- YSe [No. 139], neutral Se vacancy, 32-atom simulation cell, -2% equibiaxial strain parallel to (001): DFT-LDA electronic DOS in a window of about ±0.4 eV centered on the Fermi energy 0.485 states/eV per atom
- Si2CGe (110) surface [No. 26], t_film = 6.0 Å: DFT (PBE) ionization potential (IP) 4.91 eV
- thortveitite-type In2Si2O7 (110) surface, t_film = 5.1 Å: DFT-LDA surface energy σ 1.18 J m-2
- NbWS2Se2 [Pm], As substituting for Se (site 4 of 4), 25% As: GFN1-xTB (tight binding) electronic DOS in a window of about ±0.4 eV centered on the Fermi energy 0.598 states/eV per atom
- CdSnSiGeO7 [No. 1]: MACE-MPA-0 (machine-learned potential) volume per atom 12.9 Å³ per atom
- TiAu2 [I4/mmm], (110) surface, 9.7 Å film: DFT (PBEsol) surface energy σ 1.42 J m-2
- beta-Ge3N4 (0001) surface, t_film = 4.7 Å: DFT (PBE) ionization potential (IP) 6.10 eV
- BiSbTe3 [No. 12], two-dimensional structure, 2 layers thick: PBE+D3(BJ) conduction band minimum below the vacuum level 4.35 eV
- CaCu5-type YCo5: DFT (PBEsol) E_f -0.08 eV atom⁻¹
- Na2HCl [R-3m], (11-20) surface, 7.4 Å film: HSE06@PBE ionization potential (IP) 5.58 eV
- AlIn2GaTe3Se [Immm]: WC volume per atom 26.6 Å³ per atom
- delta-TiN, neutral N vacancy, supercell size: 32 atoms, chemical potential limit: N-rich: PET-OMat-S (machine-learned potential) defect formation energy 2.72 eV